First-principles data

Al2O3 on Al0.25Ga0.75N(0001), Al atom (bonded to 5 O at 1.81 to 1.97 Å; 2.1 Å from the defect's centre; 1.8 Å into the amorphous Al2O3 from the interface at the Ga face (0001) of Al0.25Ga0.75N) at an O vacancy (charge 0; 0.8 Å into the amorphous Al2O3 from the interface at the Ga face (0001) of Al0.25Ga0.75N) in a stack by r²SCAN ΔSCF on HSE06 geometries (remark: atoms' shifts narrowly missed their lab check; one small model of the interface; the glass has partly ordered; the frozen core made Al's shifts 12% off in test molecules; includes this model's interface dipole) => Al 2p CLS vs. the mean BE in the defect-free Al0.25Ga0.75N interior 1.07 eV
the gas-phase ion-pair formation e⁻ + InBr3(thf) → InBr2(thf)⁺ + Br⁻ + e⁻, thf: tetrahydrofuran by ωB97M-V//ωB97X-D3(BJ) (remark: not checked against measurements) => reaction threshold energy from thermochemistry at 0 K 6.74 eV
amorphous InGaZnO_x (In/Ga/Zn molar ratio 1/1/2), O atom (bonded to 1 In and 2 Zn at 1.88 to 2.06 Å), defect-free quenched configuration #3 by r²SCAN with semicore states (remark: such values missed their lab check; a learned potential made the glass) => ¹⁷O quadrupolar coupling constant C_Q 3.95 MHz
α-cristobalite SiO2(101) with 4.9 single silanols per nm², O atom (in C6H14O3V; bonded to V; accepting an H bond from O) of the adsorbed product of the step O-H* + VO(OiPr)3 → O-VO(OiPr)2* + iPrOH, coverage 0.61 per nm² by r²SCAN ΔSCF on r²SCAN+rVV10 geometries (remark: its lab check passed, but had no case like this; the product may have lower forms) => BE(O 1s) relative to E_vac of the surface prior to adsorption (single-line experimental calibration) 536.89 eV, XPS chemical shift of O 1s from the substrate component -1.09 eV, O 1s CLS in the initial-state approximation, relative to the substrate peak 0.39 eV, relaxation contribution to the O 1s chemical shift with respect to the substrate peak -1.48 eV
Co adatom on free-standing monolayer 2H-WS2 by HSE06 (remark: not checked against measurements) => binding energy of the free neutral atom to the sheet (positive if bound) 0.77 eV
Co/Si-terminated CoSi2(110) with adsorbed CHCCH by optB88-vdW//rev-vdW-DF2 (remark: the same calculation in rev-vdW-DF2 missed its lab check) => formation energy relative to CH4(g) and H2(g) 4.00 eV
Mo(110)-(2×1) with 0.5 ML of O in threefold hollow sites, surface Mo atom (bonded to O and 10 Mo, and to Cl of the adsorbate; 1.1 Å below the adsorbate-free surface's top heavy atom; one of 2 alike) beside reacted SiHCl3 (split into Cl2HSi (on O) and Cl (on Mo)), adsorbate coverage of 0.89 per nm² by r²SCAN on r²SCAN+rVV10 geometries (remark: other products may be lower) => Mo Bader charge (ground state) 0.49 e, Q_Bader of Mo (final state, incl. core-hole charge) 0.04 e, highest minus lowest initial-state Mo 3d5/2 core-level shift (CLS) among like atoms 0.06 eV
alpha-gallium nitride, point defect Ni_i, charge +2, spin 1, about C3v symmetry, nucleus: Ga with 4 N at 1.94 to 1.99 Å, 3.79 Å from the atom with the most spin, mean of 3 alike by PBEsol on HSE06 geometries => ⁶⁹Ga quadrupolar coupling constant C_Q 9.66 MHz, Voronoi spin population of the atom 0.004 electrons
Cl replacing Cu at the metastable configuration of the θ-CuAl2 Σ5 (310)[001] symmetric tilt GB, optimal segregation site, A = 0.91 nm² per solute atom by r2SCAN (remark: a lower structure may exist) => shortest Cl-Al distance from the solute 2.23 Å, V_Voronoi of the Cl solute 22.4 Å^3
Pt [Fm-3m], Cl trapped at a vacancy, vacancies in equilibrium, under 1 bar of Cl2, if no compound forms by RPBE on rescaled r²SCAN geometries (remark: not checked against measurements; run without spin, though r2SCAN would give the crystal moments) => log₁₀ c_eq (dissolved Cl atoms per host atom, T = 100 °C) -42.1, log₁₀ c_eq (dissolved Cl atoms per host atom, T = 400 °C) -24.8, log₁₀ c_eq (dissolved Cl atoms per host atom, T = 800 °C) -16.7
reaction MoCl5* + H* → MoCl4* + HCl* on Si-terminated Mo5Si3(110) by harmonic transition-state theory on rev-vdW-DF2 (remark: this method missed its lab check on barriers; only an estimate, as no saddle converged; further bonds break past the saddle) => log10 of the forward rate coefficient in s⁻¹ per surface site at 200 °C, for unit coverages of the reactants -8.4, log10 of the forward rate coefficient in s⁻¹ per surface site at 300 °C, for unit coverages of the reactants -4.3, log10 of the forward rate coefficient in s⁻¹ per surface site at 400 °C, for unit coverages of the reactants -1.4
L21 AlHfNi2 by TASK (remark: not checked against measurements) => ρλ at constant λ 9.42 ×10⁻¹⁶ Ω m²
bare Cu(111), ordered monolayer of the phosphonic acid C12H24F3O3P (R-PO(OH)2 → RPO3H* + ½ H2, R = 12,12,12-trifluorododecyl), 4.55 molecules per nm², 1 per cell by r²SCAN+rVV10 on rev-vdW-DF2 geometries (remark: not checked against measurements) => energy of reaction per attached molecule starting from the unfunctionalised substrate and the gas (negative if downhill) -2.62 eV, bare-substrate work function 4.96 eV
(La, N) co-substituted perovskite SrTiO3 (1 La on Sr sites and 1 N on O sites per 4 formula units), minimum-energy configuration among those sampled, fully optimized, P1 symmetry, a ≤ b ≤ c in pseudocubic notation by r²SCAN+rVV10 (remark: this method missed its lab check; the cell is polar, so this may be a frozen ferroelectric's response; omits the quantum motion that keeps real SrTiO3 non-polar) => soft-mode wavenumber along a 86 cm⁻¹, frequency of the soft mode polarized along b 134 cm⁻¹, wavenumber of the soft transverse optical phonon polarised along c 67 cm⁻¹, Δε_soft/ε_ion along a 0.20, soft-mode fraction of the ionic dielectric constant along b 0.42, relative contribution of the soft mode to the lattice dielectric constant along c 0.23
amorphous InGaZnO_x (In/Ga/Zn molar ratio 3/2/1), In atom (with a share of the trapped electrons; neighbours O at 2.09, 2.12, 2.15 and 2.50 Å; nearest metal In at 2.92 Å; 3.59 Å from the defect) at interstitial H (charge -1; as a hydroxyl; nearest metals Ga at 2.4 Å, In at 2.8 Å, In at 2.9 Å, In at 3.1 Å and Ga at 3.1 Å) by HSE06 on r²SCAN geometries (remark: such values missed their lab check, which had only other elements; a learned potential made the glass; metals trap two of the electrons, and in HSE06 such forms are almost never as stable as charge +1; includes a lasting rearrangement of the glass) => C_Q(¹¹⁵In) 187 MHz, EFG asymmetry parameter η 0.61
single yttrium atom on free-standing graphene with a V2(555-777) defect by r²SCAN+rVV10 (remark: not checked against measurements; an electronic state is unsure) => energy barrier for passing through the monolayer from the landing site 6.23 eV
gaseous Cu(nacnac)(PEt3), nacnac: N,N'-dimethyl-2,4-pentanediiminato by PBE0-D3(BJ) => permanent dipole moment 3.27 D, HOMO energy, E_HOMO -4.75 eV, calculated HOMO-LUMO separation 4.47 eV, ZPE 1035.2 kJ/mol, S°_298 673 J/(mol K), harmonic wavenumber of the strongest infrared band 1539 cm⁻¹
β-Si3N4 [P63/m], B on Si's site next to a vacancy of N, charge +2, on the N site with 3 Si at 1.73 Å, atom: Si with 3 N at 1.66 Å, 2.4 Å from the defect by r²SCAN ΔSCF (remark: such values missed their lab check; the frozen core may make Si's shifts 10 to 20% too large) => ΔE_B(Si 2p) relative to the perfect crystal 1.68 eV, Si 2p initial-state CLS vs. defect-free bulk 1.79 eV, core-hole screening component of the silicon 2p XPS chemical shift vs. the defect-free crystal -0.11 eV
bare monoclinic HfO2(-111), gain peak (mostly the antisymmetric deformation of CH3 bonded to N; the higher in wavenumber of 2 such) in the infrared difference spectrum (after less before, reacting groups only, field normal to the surface, 20 cm-1 line width) of the step SiMe3(NMe2) → SiMe3* + NMe2*, 1.3 nm² cell by r²SCAN+rVV10 (remark: such values missed their lab check in r2SCAN+rVV10; the product may have lower forms) => harmonic frequency 1538 cm⁻¹
Ge(100)-(2×1) surface with every surface dimer terminated by one Cl per atom, etch step (*Ge)2(*GeCl)GeCl + HCl(g) → (*Ge)(*GeCl)GeCl2 + *GeH (HCl breaking the Ge-Ge back bond), simulation cell with a 1.28 nm² cross-section parallel to the surface by rev-vdW-DF2//r²SCAN+rVV10 (remark: not checked against measurements) => energy of adsorption before the reaction step (negative if bound) -0.14 eV, energy of the product relative to the separated reactants 0.36 eV
amorphous indium zinc oxide (In:Zn = 2:1) with self-trapped holes forming a peroxide defect of charge +2, on atoms within a few Å of an O site at the VBM, initial O–Zn bond lengths 1.89, 1.90, 1.94 and 2.02 Å by r2SCAN (remark: a learned potential made the glass; not checked against measurements, and a related check on crystals missed; one site in one model; the holes would rather be in the valence band) => (2+/0) transition level below the conduction band 0.98 eV, (2+/0) transition level above the valence band -0.09 eV
uncovered (0001) face of ruthenium, N atom (bonded to 2 C and Zr, and to Ru of the surface; one of 3 alike) of intact adsorbed Zr(NMe2)4, adsorbate coverage of 0.99 per nm² by r²SCAN on r²SCAN+rVV10 geometries => N Bader charge (ground state) -1.22 e, Q_Bader of N (final state, incl. core-hole charge) -1.20 e, Bader electron gain ΔN of the adsorbate in response to core ionization (overestimates the transferred charge) 0.66, highest minus lowest initial-state N 1s core-level shift (CLS) among like atoms 0.08 eV
clean Si(001)-(2×1), reaction SiH3CH3(g) → SiH2CH3* + H* (dissociative adsorption) at neighbouring atoms of two dimers in one row (bare Ge and bare Ge), cell cross-section 2.36 nm² parallel to the surface by r²SCAN+rVV10 (remark: not checked against measurements) => energy of adsorption before reaction, with negative values for bound states -0.49 eV
[CeF(OH)(H2O)5]⁺(aq), distorted capped trigonal prismatic, doublet by B3LYP-D4/C-PCM with no outer waters => largest harmonic wavenumber 3844 cm⁻¹